{"formula": "Ba3As14", "sg": "P21/c", "case": "Si on As's site, site 4e at 0.34 0.72 0.72", "xc": "DD-RSH-CAM", "(+/-) thermodynamic transition level above the valence band edge [eV]": 0.63, "(+/-) thermodynamic transition level below the conduction band edge [eV]": 1.19}
{"formula": "GdBr2Cl", "sg": "C2/m", "xc": "r²SCAN+rVV10", "nearest-neighbour Gd–Cl distance [Å]": 2.67, "nearest-neighbour Gd–Br distance [Å]": 2.82}
{"formula": "TiHf7O16", "sg": "P1", "case": "(010)-oriented surface, outermost layer half a layer of O, subsurface O and O and, on the other side, outermost layer half a layer of O, subsurface O and 2 O", "xc": "DFT-r2SCAN", "avg. surface energy γs [J/m2]": 1.36, "mean tensile surface stress τ (in-plane average) [N/m]": 4.0}
{"formula": "witherite (BaCO3)", "sg": "Pnma", "case": "interstitial H", "xc": "r²SCAN with HSE06 band edges", "(+/-) thermodynamic transition level above the valence band edge [eV]": 3.47, "(+/-) thermodynamic transition level below the conduction band edge [eV]": 2.80}
{"formula": "γ-Zn8Au5", "sg": "I-43m", "case": "(110)-oriented surface, outermost layer Au4Zn4, subsurface Zn and, on the other side, outermost layer Zn, subsurface 2 Zn", "xc": "DFT-r2SCAN", "avg. surface energy γs [J/m2]": 0.97, "mean tensile surface stress τ (in-plane average) [N/m]": 2.3}
{"formula": "UAgRbS3", "sg": "Cmcm", "case": "(010)-oriented surface, outermost layer Rb, subsurface 2 S, from the bulk band edges", "xc": "r²SCAN+rVV10", "ionization energy [eV]": 2.7}
{"formula": "wurtzite GaN", "sg": "P63mc", "case": "S on N's site next to S on N's site", "xc": "DFT-HSE06", "complex binding energy (S(N) (q = +1) + S(N) (q = +1) → (S(N)–S(N)) (q = +2), positive if bound) [eV]": -0.50}
{"formula": "Al3CuP2Se2", "sg": "P-4m2", "xc": "DFT-r2SCAN", "nearest-neighbour Al–P distance [Å]": 2.37, "nearest-neighbour Cu–Se distance [Å]": 2.40}